DFT results

Calculations on gaseous SiBr2 (name: dibromosilylene) with ωB97X-D3(BJ) yield a distance between the central Si atom and a coordinating Br atom of 2.234 Å and a Br–Si–Br interatomic angle of 101 °.
With B3LYP-D4/C-PCM, we obtain for the intermediate in the aqueous cleavage of the Si-Br bond of Si(SiH3)3-Br (a cluster model of silicon after a halogen's etch) by water (helped by F⁻) (3 further explicit waters, etchant at 1 mol/L, associative path; at this point: adduct) a length of the Si–Br bond to the leaving group of 2.925 Å, an internuclear separation R(Si–O) of the new bond of 1.816 Å and an angle between the newly bound group and the leaving group at the reaction center of 179 °.
Calculations on the vapor-phase conversion of SiBr4 and SiH3N(CH3)2 into SiBr3N(CH3)2 and SiH3Br by exchange of ligands with ωB97X-D3(BJ) yield a reacting Si-Br bond length in reactant 1 of 2.18 Å, a MBO(Si–Br) for the reacting bond in the first reactant of 1.26, a net charge on the Si atom in reactant 1 by Hirshfeld partitioning of 0.25 e, a reacting Si-N bond distance in reactant 2 of 1.72 Å, a MBO of the reacting Si–N bond in reactant 2 of 1.11 and a silicon partial charge in reactant 2 (Hirshfeld scheme) of 0.34 e.
With ωB97X-D3(BJ), we obtain for the transition state for the gas-phase ligand-exchange reaction TaBr5 + SiCl4 → TaBr4Cl + SiBrCl3 (on the singlet potential energy surface) a forming Si–Br bond length of 2.47 Å and a Mayer bond order of the forming Si-Br bond of 0.71.
With ωB97X-D3(BJ), we obtain for gaseous SiBr(OMe)⁻ (doublet, anion of: bromo(methoxo)silicon) a Si–Br interatomic distance of 2.470 Å, a Si–O interatomic distance of 1.707 Å and a Br-Si-O bond angle of 98 °.
Calculations on the second transition state in the aqueous cleavage of the Si-Br bond of SiH2(SiH3)-Br (a cluster model of silicon after a halogen's etch) by water (3 further explicit waters, in pure water, associative path; at this point: Si-Br breaks and H transfer) with B3LYP-D4/C-PCM yield a length of the Si–Br bond to the leaving group of 2.887 Å and an abs(ν_imag) of 429 1/cm.
With B3LYP-D4/C-PCM, we obtain for the transition state in the aqueous cleavage of the Si-Br bond of Si(SiH3)3-Br (a cluster model of silicon after a halogen's etch) by HF (no further explicit waters, etchant at 1 mol/L, direct path with no adduct; at this point: Si-F forms, Si-Br breaks and H transfer) a length of the Si–Br bond to the leaving group of 2.918 Å, an abs(ν_imag) of 204 1/cm, a forming Si–F bond distance of 2.277 Å and an angle θ between the incipient bond and the bond to the leaving group (LG) of 65 °.
With ωB97X-D3(BJ), we obtain for the gas-phase conversion of SiBr4 to SiBr3OCHO via protonolysis by HCOOH with release of HBr a reacting Si-Br bond length in reactant 1 of 2.18 Å, a MBO(Si–Br) for the reacting bond in the first reactant of 1.26, a net charge on the Si atom in reactant 1 by Hirshfeld partitioning of 0.25 e, a reacting H-O bond distance in reactant 2 of 0.97 Å and a MBO of the reacting H–O bond in reactant 2 of 0.95.
With B3LYP-D4/C-PCM, we obtain for the intermediate in the aqueous cleavage of the Si-Br bond of Si(SiH3)3-Br (a cluster model of silicon after a halogen's etch) by HF (1 further explicit water, etchant at 1 mol/L, associative path; at this point: adduct) a length of the Si–Br bond to the leaving group of 2.808 Å, an internuclear separation R(Si–F) of the new bond of 1.791 Å and an angle between the newly bound group and the leaving group at the reaction center of 180 °.
Calculations on gaseous SiBr2I2⁻ (doublet, anion of: dibromodiiodosilane) with ωB97X-D3(BJ) yield a distance between the central Si atom and a coordinating Br atom of 2.274 Å, a distance between the central Si atom and a coordinating I atom of 2.642 Å, a Br–Si–Br interatomic angle of 102 °, a Br-Si-I bond angle of 100 ° and an I–Si–I interatomic angle of 146 °.
Calculations on gaseous SiBr(NMe2)⁻ (doublet, anion of: bromo(dimethylamido)silicon) with ωB97X-D3(BJ) yield a Si–Br interatomic distance of 2.507 Å, a Si–N interatomic distance of 1.782 Å and a Br-Si-N bond angle of 97 °.
Calculations on the first transition state in the aqueous cleavage of the Si-Br bond of Si(SiH3)3-Br (a cluster model of silicon after a halogen's etch) by HF (2 further explicit waters, etchant at 1 mol/L, associative path; at this point: Si-F forms and H transfer) with B3LYP-D4/C-PCM yield a length of the Si–Br bond to the leaving group of 2.435 Å, an abs(ν_imag) of 198 1/cm, a forming Si–F bond distance of 2.285 Å and an angle θ between the incipient bond and the bond to the leaving group (LG) of 178 °.
Calculations on the vapor-phase conversion of SiBr4 and Zn(C2H5)2 into SiBr3CH2CH3 and Zn(C2H5)Br by exchange of ligands with ωB97X-D3(BJ) yield a reacting Si-Br bond length in reactant 1 of 2.18 Å, a MBO(Si–Br) for the reacting bond in the first reactant of 1.26, a net charge on the Si atom in reactant 1 by Hirshfeld partitioning of 0.25 e, a reacting Zn-C bond distance in reactant 2 of 1.96 Å, a MBO of the reacting Zn–C bond in reactant 2 of 0.97 and a zinc partial charge in reactant 2 (Hirshfeld scheme) of 0.48 e.
With ωB97X-D3(BJ), we obtain for the encounter complex in the gas-phase silyl-transfer reaction between ScBr3 and Si2H6 yielding Sc(SiH3)Br2 and SiH3Br (spin singlet) a r_Si–Br (bond formed during the reaction) of 3.57 Å and a Mayer bond order of the new Si–Br bond made by the reaction of 0.03.
With ωB97X-D3(BJ), we obtain for gaseous SiBrI2 (name: bromodiiodosilyl radical) a Si–Br interatomic distance of 2.207 Å, a distance between the central Si atom and a coordinating I atom of 2.411 Å, a Br-Si-I bond angle of 109 ° and an I–Si–I interatomic angle of 111 °.
Calculations on gaseous SiBr3I with PBE0-D3(BJ) yield a d(Si-Br) of 2.20 Å and a d(Si-I) of 2.42 Å.